DFT results

B3LYP-D4/C-PCM with 12 explicit outer waters gives aqueous-phase [WF(OH)₃(H₂O)₂] (octahedral, triplet) a mean bond length from W to F of 2.011 Å, a mean bond length from W to hydroxide of 1.985 Å, a mean bond length from W to water of 2.218 Å, a number of hydrogen bonds donated to the outer waters of 7 and a number of hydrogen bonds accepted from the outer waters of 5.